DFT results

Crystal & Symmetry & System & Functional & Result \\
\hline
(101) tetragonal As2Co2Sr surface & #139 & 3.8 Å slab & r2SCAN & density of states within about 0.2 eV of the Fermi energy 0.625 states/eV per atom; electron spin polarization in an energy window around EF -27.27 %; maximum local spin moment 1.536 μ_B \\
(110) tetragonal AuInSn surface & #107 & 4.7 Å slab & PBE & calculated band-gap energy 0.00 eV \\
SrCa & P4/mmm & (110) surface, 8.6 Å film & HSE06 & work function φ 2.73 eV \\
hexagonal GaHf5Sn3 & #193 & Ti atom occupying a Hf lattice site (8-fold site), 1 out of 20 & PBEsol & cell length a 8.525 angstrom; c lattice constant 5.738 angstrom; average distance from the dopant site to its 8 nearest neighbors 2.931 angstrom; relative variation of the volume per atom -0.593 % \\